Calculated properties

crystal & system & functional & remark & result \\
\hline
a-InGaZnO$_4$ (low density, 4.75 g/cc) & O atom (bonded to 1 In, 1 Ga and 2 Zn at 1.84 to 2.30 Å), quenched structure 3, no defects & HSE06 on r²SCAN geometries & such values missed their lab check; a learned potential made the glass; the sign means little, as η is near 1 & quadrupole coupling C_Q of ¹⁷O -1.62 MHz \\
methylated amorphous SiO2 (a model of SiOCH), with 2.8 Si-CH3 and 1.4 OH per nm² & NH3 adsorbed on a full inhibitor layer of acetic acid (bound by AcOH + OH* → C2H3O2* + H2O; 0.7 per nm²), 1.45 nm² cell, gas at 10 Pa & transition-state theory on r²SCAN+rVV10 & this method missed its lab check on layers' densities and losses; one patch of a glass that a learned potential made; the slab may have a lower form & log10 of the equilibrium fractional coverage by the intact molecule, ignoring reactions (250 °C) -9.9 \\